Simulation summary

monoclinic TbMg4O(BO3)3 (Cm); DFT (r2SCAN) (remark: without LO-TO splitting); highest optical phonon frequency at Γ 1429 cm^-1